Simulation summary

| Formula | Space group | Functional | Result |
|---|---|---|---|
| cubic Ag3InHfTe4 | P-43m, cubic | r2SCAN+rVV10 | band centre from the valence band top (filled shells, Hf 5d) -2.35 eV; electrons per atom (filled shells, Te 5s) 1.8; band centre from the valence band top (filled shells, Te 5s) -11.03 eV; electrons per atom (filled shells, Te 5p) 4.5; band centre from the valence band top (filled shells, Te 5p) -2.50 eV |
| rhombohedral ScSb3Te6 | R-3m, rhombohedral | r2SCAN+rVV10 | band centre from the valence band top (filled shells, Te 5s) -10.97 eV; electrons per atom (filled shells, Te 5p) 4.4; band centre from the valence band top (filled shells, Te 5p) -2.46 eV |
| tetragonal RbPuTe4 | P4/nbm, tetragonal | r2SCAN+rVV10 | band centre from the valence band top (filled shells, Te 5s) -10.72 eV; electrons per atom (filled shells, Te 5p) 4.3; band centre from the valence band top (filled shells, Te 5p) -2.27 eV |
| rhombohedral Tl3MnIn3Br8 | R-3m, rhombohedral | r2SCAN+U+rVV10 | band centre from the valence band top (filled shells, In 5s) -2.55 eV; electrons per atom (filled shells, In 5p) 0.8; electrons per atom (filled shells, Br 4p) 5.4; band centre from the valence band top (filled shells, Br 4p) -2.65 eV |
| cubic CsAg3ZrSe4 | P-43m, cubic | r2SCAN+rVV10 | band centre from the valence band top (filled shells, Se 4p) -2.22 eV |
| tetragonal In2SiTe | I-42d, tetragonal | r2SCAN+rVV10 | band centre from the valence band top (filled shells, Te 5s) -11.38 eV; electrons per atom (filled shells, Te 5p) 4.3; band centre from the valence band top (filled shells, Te 5p) -2.83 eV |
| orthorhombic BaYCuTeSe2 | Cmcm, orthorhombic | r2SCAN+rVV10 | band centre from the valence band top (filled shells, Te 5s) -11.16 eV; electrons per atom (filled shells, Te 5p) 4.9; band centre from the valence band top (filled shells, Te 5p) -2.78 eV; electrons per atom (filled shells, Se 4p) 5.0; band centre from the valence band top (filled shells, Se 4p) -2.79 eV |
| NaZn2InCl6 | C2/c | r2SCAN+rVV10 | band centre from the valence band top (filled shells, Cl 3p) -2.95 eV |